Calculated properties

We ran MACE-MPA-0 (machine-learned potential) on SnPb3Te4 [Pm-3m] and found that its lowest zone-center optical phonon frequency (negative if imaginary) is -44.81 cm-1.

We ran rigid-ion Morse (force field) on BaCaZr2O6 [Amm2] and found that its lowest zone-center optical phonon frequency (negative if imaginary) is -67.86 cm-1.